{"formula": "monoclinic CsKPdI₂Cl₂", "sg": "P2/m", "xc": "DFT-PBEsol", "remark": "doubtful", "mean electronic relative permittivity": 3.904, "long-wavelength refractive index (mean over directions)": 1.976}
{"formula": "Lu2Y2GaN5", "sg": "R-3m", "xc": "PBE0", "remark": "without LO-TO splitting", "highest zone-center phonon frequency [cm⁻¹]": 618}
{"formula": "Ba5SSe4", "sg": "Immm", "xc": "DFT-PBEsol", "volume [Å³ per atom]": 34.6}
{"formula": "cubic zirconium(IV) nitride", "xc": "DFT-HSE06", "calculated band gap [eV]": 1.56, "experiment": "band gap 1.6 eV (cubic (c-Zr3N4))"}
{"formula": "tetragonal RbLiZnSe₂", "sg": "I4̄m2", "xc": "DFT-HSE06", "calculated band gap [eV]": 2.92}
{"formula": "trigonal AuCuCoSn", "sg": "P3m1", "case": "under 15 GPa pressure", "xc": "DFT-HSE06", "volume [Å³ per atom]": 15.4}
{"formula": "orthorhombic Si₇C", "sg": "Pmm2", "case": "-2.4% strain applied along the [010] axis", "xc": "DFT-PBEsol", "energy relative to the unstrained cell [meV/atom]": 6.010, "uniaxial stress, positive in tension [GPa]": -4.735}
{"formula": "monoclinic Sc₃Al₂N₅", "sg": "C2/m", "xc": "HISS", "calculated smallest direct gap [eV]": 3.358}
{"formula": "InGa3NAs3", "sg": "Amm2", "xc": "SevenNet-0 (machine-learned potential)", "remark": "without LO-TO splitting", "highest zone-center phonon frequency [cm⁻¹]": 369}
{"formula": "tetragonal Sr₂Ag₂SeTeF₂", "sg": "P4mm", "xc": "TASK", "calculated smallest direct gap [eV]": 2.269}
{"formula": "monoclinic TaTiGe₂Si₂", "sg": "C2/m", "xc": "DFT-r2SCAN", "density [g/cm³]": 7.811, "mean distance to the nearest neighbour [Å]": 2.696, "lattice constant a [Å]": 8.909, "lattice constant b [Å]": 3.320, "lattice constant c [Å]": 6.643, "β of the conventional cell [°]": 111.4}
{"formula": "tetragonal Li₂BaSe₂", "sg": "I4/mmm", "xc": "DFT-PBEsol", "formation energy [eV per atom]": -1.56}
{"formula": "trigonal CuIn₂SnBi", "sg": "P3m1", "xc": "DFT-PBEsol", "lowest optical phonon at the zone centre (negative if imaginary) [cm⁻¹]": 51.96}
{"formula": "cubic KNaLiAlH₆", "sg": "F4̄3m", "xc": "DFT-PBEsol", "calculated band gap [eV]": 2.36}
{"formula": "tetragonal In₂Al", "sg": "P4/mmm", "xc": "AM05", "remark": "doubtful", "mean Fermi velocity [10⁵ m/s]": 9.904}
{"formula": "tetragonal Mg₃ZnIn₂", "sg": "P4/mmm", "xc": "r2SCAN+SOC", "volume [Å³ per atom]": 21.0}